Compound  Case  Method  Remark  Result
loss of H⁺ from [Fe(C6H5O2)(H2O)4]²⁺ to form [Fe(C6H4O2)(H2O)4]⁺ in aqueous solution  ligand, in any protonation state: catecholate  ωB97M-V/C-PCM//B3LYP-D4 with no outer waters and a literature proton hydration energy  the same calculation in ωB97M-V/SMD missed its lab check; a ligand is largely a radical, so the oxidation state is only formal  pKa at 25 °C -11.3
acid dissociation [Co(HSO4)(H2O)5]⁺ ⇌ [Co(SO4)(H2O)5] + H⁺ in water  ligand, in any protonation state: sulfate  r2SCAN-D4/SMD//B3LYP-D4 with no outer waters and a literature proton hydration energy  the same calculation in ωB97M-V/SMD missed its lab check; the method's mean absolute error on like measurements is 4.0 log units  pKa at 25 °C -2.5
acid dissociation [Ni(C6H5O7)(H2O)3]⁻ ⇌ [Ni(C6H5O7)(OH)(H2O)2]²⁻ + H⁺ in aqueous solution  ligand, in any protonation state: citrate  ωB97M-V/SMD//B3LYP-D4 with 12 explicit outer waters  this method missed its lab check; the method's mean absolute error on like measurements is 1.6 log units  pKa at 25 °C 10.9; standard Gibbs energy of reaction at 25 °C 62.4 kJ/mol
dissociation of C6H5O2⁻ into H⁺ and C6H4O2²⁻ in water  ligand, in any protonation state: catecholate  PBE0-D3(BJ)/SMD//B3LYP-D4 with no outer waters and a literature proton hydration energy  the same calculation in ωB97M-V/SMD missed its lab check; the method's mean absolute error on like measurements is 3.8 log units  pKa at 25 °C 23.9
loss of H⁺ from [Ga(C5H7O2)(H2O)4]²⁺ to form [Ga(C5H7O2)(OH)(H2O)3]⁺ in aqueous solution  ligand, in any protonation state: acetylacetonate  ωB97M-V/C-PCM//B3LYP-D4 with no outer waters and a literature proton hydration energy  the same calculation in ωB97M-V/SMD missed its lab check  pKa at 25 °C -6.3
acid dissociation [Ce(C2O4)(H2O)6]⁺(aq) ⇌ [Ce(C2O4)(OH)(H2O)4](aq) + H2O + H⁺(aq)  ligand, in any protonation state: oxalate  LC-ωPBE-D3(BJ)/SMD//B3LYP-D4 with no outer waters and a literature proton hydration energy  the same calculation in ωB97M-V/SMD missed its lab check; the method's mean absolute error on like measurements is 4.1 log units; a structure keeps a stray imaginary mode  pKa at 25 °C 10.5
loss of H⁺ from [Al(C2HO4)(H2O)4]²⁺ to form [Al(C2O4)(H2O)4]⁺ in aqueous solution  ligand, in any protonation state: oxalate  PBE0-D3(BJ)/SMD//B3LYP-D4 with no outer waters and a literature proton hydration energy  the same calculation in ωB97M-V/SMD missed its lab check; the method's mean absolute error on like measurements is 4.1 log units  pKa at 25 °C -6.7
the aqueous equilibrium N2H6²⁺ ⇌ N2H5⁺ + H⁺  ligand, in any protonation state: hydrazine  ωB97M-V/C-PCM//B3LYP-D4 with no outer waters and a literature proton hydration energy  the same calculation in ωB97M-V/SMD missed its lab check  pKa at 25 °C -16.1